Relaxed structures from a DFT study of these cases:
- H2 adsorbed on a full inhibitor layer of bis(dimethylamino)dimethylsilane (bound by SiMe2(NMe2)2 + H* → SiC4H12N* + C2H7N; 2.8 per nm²) on wurtzite CoO(0001) with 5.7 bridging OH per nm² (a model of cobalt's native oxide)
- the reaction C4H12NOSi* + H2 → C4H13NOSi + H* at a full inhibitor layer of bis(dimethylamino)dimethylsilane (bound by SiMe2(NMe2)2 + H* → SiC4H12N* + C2H7N; 2.8 per nm²) on wurtzite CoO(0001) with 5.7 bridging OH per nm² (a model of cobalt's native oxide)
- the reaction C4H12NSi* + H2 → C4H13NSi + H* at a full inhibitor layer of bis(dimethylamino)dimethylsilane (bound by SiMe2(NMe2)2 + H* → SiC4H12N* + C2H7N; 2.8 per nm²) on wurtzite CoO(0001) with 5.7 bridging OH per nm² (a model of cobalt's native oxide)

They can include metastable forms and reference structures, such as a clean host or a free molecule. Learned potentials proposed many of the starting structures, and made any amorphous part.

A slab (C12Co48H49N3O56Si3), relaxed in r2SCAN+rVV10 with the first 40 atoms held:
171
Lattice="12.7368 0 0 -6.3684 11.0304 0 0 0 27.5" pbc="T T F"
H 1.754 0.906 6
H 8.122 0.905 6.001
H 0.161 3.662 6
H 6.529 3.664 6.001
H -1.429 6.42 6.001
H 4.937 6.42 6
H -3.023 9.176 6.001
H 3.343 9.177 6.001
O 1.616 0.841 6.953
O 7.983 0.842 6.953
O 4.662 0.851 7.036
O 11.029 0.853 7.035
O 0.023 3.599 6.952
O 3.07 3.609 7.035
O 6.391 3.6 6.953
O 9.437 3.61 7.036
O -1.568 6.356 6.953
O 1.477 6.366 7.035
O 4.799 6.357 6.953
O 7.845 6.368 7.035
O -3.161 9.113 6.953
O -0.115 9.124 7.035
O 3.206 9.114 6.953
O 6.253 9.125 7.036
Co -0.131 1.685 7.573
Co 6.237 1.686 7.574
Co -1.722 4.443 7.574
Co 4.645 4.444 7.574
Co -3.314 7.199 7.574
Co 3.053 7.201 7.574
Co -4.906 9.958 7.574
Co 1.461 9.959 7.574
Co 3.227 1.888 7.74
Co 9.595 1.89 7.74
Co 1.635 4.645 7.739
Co 8.002 4.647 7.74
Co 0.044 7.403 7.741
Co 6.411 7.405 7.739
Co -1.549 10.16 7.74
Co 4.818 10.162 7.739
O -0.077 1.834 9.518
O 6.353 1.846 9.495
O -1.619 4.587 9.541
O 4.691 4.569 9.531
O -3.244 7.355 9.535
O 3.159 7.362 9.51
O 1.527 10.071 9.533
O -4.818 10.152 9.498
O 3.228 1.868 9.697
O 9.518 1.899 9.678
O 1.584 4.59 9.724
O 7.994 4.628 9.704
O 6.393 7.348 9.69
O 0.005 7.369 9.704
O -1.571 10.09 9.7
O 4.781 10.129 9.673
Co 7.925 0.895 10.14
Co 1.549 0.955 10.121
Co 6.337 3.692 10.099
Co 4.743 6.425 10.135
Co -0.058 3.64 10.223
Co -1.645 6.437 10.162
Co -3.252 9.213 10.163
Co 3.155 9.202 10.175
Co 4.824 0.921 10.316
Co 11.083 0.941 10.341
Co 1.615 6.466 10.334
Co 6.379 9.221 10.325
Co 3.17 3.683 10.427
Co 9.566 3.711 10.428
Co 7.968 6.453 10.427
Co 0 9.194 10.442
O 1.577 1.015 12.034
O 6.315 3.585 12.012
O 7.939 0.814 12.056
O 4.752 6.333 12.062
O -1.64 6.414 12.106
O 3.207 9.147 12.092
O -3.354 9.205 12.079
O -0.008 3.524 12.197
O 6.395 9.165 12.243
O 4.877 0.883 12.271
O 10.965 0.932 12.262
O 1.648 6.518 12.31
O 9.577 3.717 12.408
O 7.937 6.396 12.429
O 3.121 3.659 12.485
O -0.023 9.18 12.456
Co -3.17 7.417 12.737
Co -0.061 1.68 12.768
Co 3.173 1.711 12.84
Co 6.46 1.83 12.759
Co -1.51 4.615 12.784
Co 1.469 4.647 12.832
Co 4.843 4.565 12.761
Co 3.303 7.389 12.798
Co 1.679 10.09 12.775
Co 6.255 7.33 12.918
Co -4.836 10.21 12.931
Co 9.398 1.785 13.036
Co 7.805 4.494 13.034
Co -0.092 7.299 13.007
Co -1.778 10.07 12.985
Co 4.742 10.058 13.143
O -0.006 0.116 14.061
O 3.071 0.085 14.063
O 7.802 2.6 14.074
O -0.053 5.46 14.071
O 4.738 8.101 14.098
O -2.035 8.283 14.246
O 2.986 10.802 14.246
O 6.156 5.081 14.273
H 0.144 0.173 15.007
H 7.624 2.733 15.021
H -0.087 5.428 15.03
H -3.182 10.878 15.008
H 3.534 3.537 15.144
H 7.892 7.113 15.073
H 4.748 8.233 15.052
H 4.826 2.329 15.151
H -5.092 8.847 15.295
H 0.883 8.759 15.259
H 8.554 4.985 15.529
H 2.407 7.893 15.453
H -0.719 10.302 15.584
C 4.432 3.207 15.678
Si 5.693 4.593 15.75
C -4.566 7.97 15.693
Si -2.715 8.264 15.721
Si 2.71 10.345 15.781
C 1.798 8.707 15.86
H 11.256 0.992 16.004
H 7.21 0.932 16.198
H 3.998 6.321 16.213
H -1.95 5.983 16.321
C 8.358 4.634 16.545
N -2.565 9.854 16.47
C -1.233 10.425 16.542
N 7.082 3.943 16.611
N 4.228 10.127 16.639
H 5.074 0.468 16.749
C 8.142 0.651 16.686
H 8.76 1.552 16.727
H 4.107 2.879 16.669
C 4.922 6.003 16.704
H 5.591 6.865 16.745
H 7.774 7.775 16.694
H 9.173 3.952 16.822
C -1.834 6.978 16.761
H -0.763 7.205 16.793
C 11.348 0.322 16.862
H 1.501 8.437 16.878
H 12.414 0.101 17.02
H 8.411 5.5 17.221
H -0.606 9.971 17.325
H -4.337 9.764 17.603
H 7.916 0.357 17.716
H 4.672 5.718 17.73
H 3.726 8.368 17.681
C -3.313 10.127 17.689
H 11.004 0.866 17.757
H -2.201 6.931 17.79
C 4.251 9.308 17.839
H 3.015 0.177 17.866
H 5.914 2.895 18.017
C 6.83 3.485 17.971
H 5.286 9.063 18.11
H 7.649 2.846 18.313
H -2.859 9.665 18.58
H 6.739 4.32 18.684
H 3.802 9.816 18.71
